Computed values

PBEsol ΔSCF on r2SCAN+rVV10 geometries run on dehydrated a-SiO2 (strained, exposed Si sites, 1.4 free OH nm⁻²), C atom (bonded to 3 H and C; 3.6 Å above the adsorbate-free surface's top heavy atom) of intact adsorbed AlEt3, surface coverage 0.69 nm⁻² (remark: not checked against measurements; one small patch, and a learned potential made the glass; the surface is metastable, as it has a lower form; at best metastable, as a reacted form is lower) finished: C 1s chemical shift ΔE_b against C with 3 H and one C as neighbours in a free triethylaluminium (TEAl) molecule = -0.84 eV
hybrid DFT (HSE06) run on HfSiO4 (I41/amd), Ti on Hf's site next to a vacancy of O, charge -2, spin 1, about Cs symmetry, nucleus: O with 1 Si at 1.58 Å and 1 Hf at 1.99 Å, 2.89 Å from the atom with the most spin finished: ¹⁷O A_iso = -4.12 MHz, ¹⁷O dipolar hyperfine coupling T (A∥ = a_iso + 2T) = -0.86 MHz, e²qQ/h for ¹⁷O = -3.69 MHz, quadrupolar asymmetry parameter η_Q = 0.33, net unpaired spin inside the atomic Voronoi polyhedron = 0.013 electrons, s-projected spin magnetization within the atom's PAW sphere = 0.001 electrons
r2SCAN+rVV10 on rev-vdW-DF2 geometries run on bare Nb(110) substrate, ordered monolayer of the thiol C4H10S (R-SH → RS* + ½ H2, R = butyl), grafting density 5.21 molecules/nm², 2 per simulation cell (remark: not checked against measurements) finished: grafting energy per molecule from the vapour onto the ungrafted surface (favourable when negative) = -3.04 eV, work function of the bare surface = 4.68 eV
r2SCAN+rVV10 on rescaled r2SCAN geometries run on WN (Pm-3m, no. 221), sulfur trapped by the tungsten vacancy, S at W vacancy, 3 W and 3 N neighbours, host N displaced off lattice sites, vacancy formation included, S from H2S releasing H2, elemental W reference (remark: not checked against measurements) finished: solution energy without ZPE correction = 3.47 eV, impurity solution energy after r2SCAN zero-point correction = 3.40 eV
PBEsol on r2SCAN geometries run on extra Ag atom in PSG with P:Si = 1:8, ground-state site in each structural model, averaged over models (remark: not checked against measurements; the glass is a bond-switching model) finished: E(+/-) - E_VBM = 3.59 eV
hybrid DFT (HSE06) run on diamond-cubic Ge, substitutional Ru, at the measured lattice, charge -1, spin 1/2, about C3v symmetry, nucleus: Ru with 4 Ge at 2.34 to 2.37 Å, part of the defect and with the most spin (remark: not checked against measurements; sensitive to the k-mesh; rough, as it's sensitive to the k-mesh) finished: e²Qq/h for ¹⁰¹Ru = -133 MHz, quadrupolar asymmetry parameter η_Q = 0.00
DFT (r2SCAN) run on PtAl2 (Fm-3m, no. 225), fluorite lattice, [111] tensile loading under constant 4 GPa hydrostatic confinement, all other strains free to relax, stress and strain as increments from the hydrostatic preload finished: length of the most stretched Pt–Al bond at 0% tensile strain = 2.532 Å, length of the most stretched Pt–Al bond at 1% tensile strain = 2.543 Å, length of the most stretched Pt–Al bond at 2.5% tensile strain = 2.561 Å, length of the most stretched Pt–Al bond at 5% tensile strain = 2.594 Å, length of the most stretched Pt–Al bond at 7.5% tensile strain = 2.629 Å, length of the most stretched Pt–Al bond at 10% tensile strain = 2.665 Å
PBEsol on rescaled r2SCAN geometries run on Pt2Al3 (P-3m1), free-standing 0.81 nm diameter [0001] nanowire, 17 atoms per repeat, as Al10Pt7 (remark: not checked against measurements) finished: formation energy per atom relative to the bulk compound at 0 K (chemical potential of excess atoms taken from platinum metal) = 0.843 eV per atom, surface energy per nominal area at 0 K (excess atoms referenced to Pt metal) = 1.73 J/m2
r2SCAN+rVV10 on rescaled r2SCAN geometries run on Ni2Si (Pnma, no. 62), chlorine trapped by the nickel vacancy, most stable of the nonequivalent Ni vacancy sites, Cl neighboring 8 Ni, one Si displaced from its regular site to a lattice site of Ni (remark: not checked against measurements; the small cell strains the interstitial, raising its energy; includes the vacancy's move to another kind of site) finished: interstitial Cl–vacancy binding energy without zero-point correction (positive = attractive) = 2.39 eV, zero-point-corrected vacancy binding energy E_bind of interstitial Cl (ZPE from r2SCAN, positive when binding is favorable) = 2.40 eV
DFT (r2SCAN) run on amorphous Ga-Zn oxide (Ga:Zn = 5:1), Zn atom (bonded to 4 O at 1.92 to 1.99 Å), defect-free, quenched sample 6 (remark: such values missed their lab check; a learned potential made the glass) finished: nuclear quadrupole coupling constant C_Q of ⁶⁷Zn = -15.0 MHz, η_Q = 0.62
RPBE//r2SCAN+rVV10 run on clean GaSb (110) facet, reaction SbH3(g) → SbH2* + H* (dissociative adsorption; SbH2 goes to the Ga atom and H to the Sb atom) at two bonded surface atoms (bare Ga and bare Sb), surface cell area 1.58 nm² (remark: not checked against measurements) finished: adsorption energy before reaction (negative if bound) = -0.02 eV, E_rxn (product vs. separated reactants) = 0.20 eV
rev-vdW-DF2 with spin-orbit coupling run on a 5-layer stack of H-MoTe2 in AbA BcB AbA BcB CaC stacking, sites lettered from the bottom, anions in capitals (remark: not checked against measurements) finished: E_v(K) vs. top-surface vacuum level = -4.956 eV, fraction of the VBM state localized on layer 1 from the bottom = 0.00 %, fraction of the VBM state localized on layer 2 from the bottom = 0.00 %, fraction of the VBM state localized on layer 3 from the bottom = 0.00 %, fraction of the VBM state localized on layer 4 from the bottom = 2 %, fraction of the VBM state localized on layer 5 from the bottom = 98 %
DFT (r2SCAN) run on zinc-blende GaP (F-43m), N on P's site next to Zn on Ga's site, charge -1 finished: mean Bader charge on 3 Ga atoms at 2.5 Å from the defect centre = 0.99 e, mean Bader charge on 3 P atoms at 3.0 Å from the defect centre = -0.81 e, mean Bader charge on 5 P atoms at 3.9 Å from the defect centre = -0.81 e, mean Bader charge on 5 Ga atoms at 4.1 Å from the defect centre = 0.79 e, mean Bader charge on 3 P atoms at 4.6 Å from the defect centre = -0.81 e
r2SCAN on r2SCAN+rVV10 geometries run on 6-cation-layer rutile (P42/mnm) GeO2(101) slab in vacuum, cell: 2×1, cell area: 46 Å², H2O uptake: 6 per face per cell (remark: not checked against measurements) finished: energy relative to bulk rutile (P42/mnm) and isolated H2O at 0 K = -202.5 meV per cation
LC-ωPBE-D3(BJ)/SMD//B3LYP-D4 run on the aqueous cleavage of the B-O bond of B(OH)2-OSi(OH)3 (a cluster model of borosilicate glass) by HF2⁻, 1 further explicit water, etchant at 1 mol/L, associative path (remark: this method missed its lab check; with so few waters the barrier may be far off) finished: Gibbs free energy barrier at 25 °C (largest rise from the reactants or any preceding minimum) = 54.2 kJ mol⁻¹, log10 of the Eyring rate constant per bond (s⁻¹) at 25 °C and 1 M etchant = 3.3
r2SCAN with a full core hole run on indium gallium oxide (amorphous, 2 In per 1 Ga), O atom (neighbours Ga at 1.87 Å (which has 4 O), Ga at 1.92 Å (5 O), In at 2.10 Å (6 O); 2.48 Å from the defect) at an O vacancy (charge +2; the missing O was bonded to 1 In and 2 Ga; nearest metals Ga at 2.1 Å, In at 2.2 Å, Ga at 2.6 Å, Ga at 2.8 Å and In at 3.6 Å) (remark: such values missed their lab check; a learned potential made the glass; includes a lasting rearrangement of the glass) finished: O K-edge absorption onset shift relative to the same atom without the defect = 0.10 eV, O K-edge XAS centroid shift vs. the same atom in the defect-free structure = 0.16 eV